Simulation summary

formula; space group; system; method; remark; result
Al4Ni; I4/m; +1.2% biaxial strain parallel to (001); PBEsol+DMFT; -; "largest screened d-shell local moment in the paramagnetic phase 0.054 μB; max. instantaneous d moment 0.988 μB; mass enhancement factor 1.107"
AlCuCoRu; P4mm; [001], [110] shear strain component = +4.5%; PBEsol+DMFT; -; "largest screened d-shell local moment in the paramagnetic phase 0.490 μB; max. instantaneous d moment 1.497 μB; mass enhancement factor 1.584"
AlFe2Hf; Fm-3m; -; PBEsol+DMFT; -; "largest screened d-shell local moment in the paramagnetic phase 0.451 μB; max. instantaneous d moment 1.714 μB; mass enhancement factor 1.535"
Ni7Pt; P-6m2; -; PBEsol+DMFT; -; "largest screened d-shell local moment in the paramagnetic phase 0.459 μB; max. instantaneous d moment 1.051 μB; mass enhancement factor 2.316"
SrLaVO4; I4mm; -; PBEsol+DMFT; -; "largest screened d-shell local moment in the paramagnetic phase 1.872 μB; max. instantaneous d moment 2.128 μB"
FeScBa2O6; P4/mmm; P4/mmm-ordered, unlike-pair fraction 67%; PBEsol+DMFT; -; "largest screened d-shell local moment in the paramagnetic phase 3.037 μB; max. instantaneous d moment 3.287 μB"
TiVN2; R-3m; +2.4% uniaxial strain along [11-20]; PBEsol+DMFT; -; "largest screened d-shell local moment in the paramagnetic phase 0.878 μB; max. instantaneous d moment 1.975 μB; mass enhancement factor 2.039"
Co2ZrGe3; I4/mmm; -; PBEsol+DMFT; -; "largest screened d-shell local moment in the paramagnetic phase 0.150 μB; max. instantaneous d moment 1.411 μB; mass enhancement factor 1.230"
CoRhTiGe; R3m; -1.6% biaxial strain parallel to (0001); PBEsol+DMFT; -; "largest screened d-shell local moment in the paramagnetic phase 0.898 μB; max. instantaneous d moment 1.548 μB; mass enhancement factor 2.422"
Cu4Co3Ti3; P3m1; -; PBEsol+DMFT; -; "largest screened d-shell local moment in the paramagnetic phase 1.073 μB; max. instantaneous d moment 1.692 μB; mass enhancement factor 1.985"
MnFe3Ge4; R3; on the lattice of MnFe3Si4; PBEsol+DMFT; -; "largest screened d-shell local moment in the paramagnetic phase 0.641 μB; max. instantaneous d moment 1.925 μB; mass enhancement factor 1.557"
PdMn; P4/mmm; pressure: 3 GPa; PBEsol+DMFT; not the ground state; "largest screened d-shell local moment in the paramagnetic phase 3.907 μB; max. instantaneous d moment 3.997 μB"
cubic NbBaO3; -; +1% biaxial strain parallel to (111); PBEsol+DMFT; -; "largest screened d-shell local moment in the paramagnetic phase 0.211 μB; max. instantaneous d moment 1.490 μB; mass enhancement factor 1.252"
CuPtCo5; I4mm; [110], [001] shear strain component = +1.5%; PBEsol+DMFT; -; "largest screened d-shell local moment in the paramagnetic phase 1.139 μB; max. instantaneous d moment 1.696 μB; mass enhancement factor 2.701"
Pt2RhAg5; P3m1; -; PBEsol+DMFT; -; "largest screened d-shell local moment in the paramagnetic phase 0.353 μB; max. instantaneous d moment 1.310 μB; mass enhancement factor 1.267"
PtNi2Co2Fe; Cm; -; PBEsol+DMFT; -; "largest screened d-shell local moment in the paramagnetic phase 2.515 μB; max. instantaneous d moment 2.755 μB"
CoRh2Ge; I4/mmm; keeping the Rh2CoSn lattice; PBEsol+DMFT; -; "largest screened d-shell local moment in the paramagnetic phase 1.847 μB; max. instantaneous d moment 2.000 μB"
CoNb7; Im-3m; -; PBEsol+DMFT; -; "largest screened d-shell local moment in the paramagnetic phase 0.396 μB; max. instantaneous d moment 1.746 μB; mass enhancement factor 1.244"
CrHf4N5; R-3m; -; PBEsol+DMFT; -; "largest screened d-shell local moment in the paramagnetic phase 2.213 μB; max. instantaneous d moment 2.612 μB"
Ti2TaSi3; Cmmm; -; PBEsol+DMFT; -; "largest screened d-shell local moment in the paramagnetic phase 0.126 μB; max. instantaneous d moment 1.600 μB; mass enhancement factor 1.105"
D03 Mn3Si; -; -0.5% biaxial strain parallel to (001); PBEsol+DMFT; -; "largest screened d-shell local moment in the paramagnetic phase 2.193 μB; max. instantaneous d moment 2.679 μB"
Zr2TiWN4; C2/m; -1.5% biaxial strain in the (100) plane; PBEsol+DMFT; -; "largest screened d-shell local moment in the paramagnetic phase 0.060 μB; max. instantaneous d moment 1.383 μB; mass enhancement factor 1.037"
Fe8Ti3Mg; R3m; -; PBEsol+DMFT; -; "largest screened d-shell local moment in the paramagnetic phase 1.016 μB; max. instantaneous d moment 2.042 μB; mass enhancement factor 2.366"
HfCoAl5; P4/mmm; -; PBEsol+DMFT; -; "largest screened d-shell local moment in the paramagnetic phase 0.000 μB; max. instantaneous d moment 1.297 μB; mass enhancement factor 1.072"
InCrF6; R-3; -; PBEsol+DMFT; -; "largest screened d-shell local moment in the paramagnetic phase 2.938 μB; max. instantaneous d moment 3.018 μB"
Al3Co2Fe2Si; P4/mmm; uniaxial [001] strain of +2%, laterally clamped; PBEsol+DMFT; -; "largest screened d-shell local moment in the paramagnetic phase 0.477 μB; max. instantaneous d moment 1.682 μB; mass enhancement factor 1.579"
VWSi2C4; P3m1; on the lattice of NbWSi2C4; PBEsol+DMFT; -; "largest screened d-shell local moment in the paramagnetic phase 0.111 μB; max. instantaneous d moment 1.688 μB; mass enhancement factor 1.063"
RhSrBaGe; R3m; -; PBEsol+DMFT; -; "largest screened d-shell local moment in the paramagnetic phase 0.080 μB; max. instantaneous d moment 1.076 μB; mass enhancement factor 1.045"
In2Mn2LaB; P4/mmm; keeping the LaRu2In2B lattice; PBEsol+DMFT; -; "largest screened d-shell local moment in the paramagnetic phase 2.553 μB; max. instantaneous d moment 2.996 μB"
Mn2SbN; P-6m2; -; PBEsol+DMFT; not the ground state; "largest screened d-shell local moment in the paramagnetic phase 3.938 μB; max. instantaneous d moment 4.055 μB"
InMn5; Cmmm; -1% axial strain in the [010] direction; PBEsol+DMFT; -; "largest screened d-shell local moment in the paramagnetic phase 3.192 μB; max. instantaneous d moment 3.420 μB"
FeHf2Si; Cmcm; -; PBEsol+DMFT; -; "largest screened d-shell local moment in the paramagnetic phase 0.404 μB; max. instantaneous d moment 1.745 μB; mass enhancement factor 1.385"